Computed values

| crystal | case | method | surface energy per unit area [J m⁻²] |
|---|---|---|---|
| orthorhombic PdSn | (100)-oriented surface, 12.2 Å thick | PBEsol | 1.4 |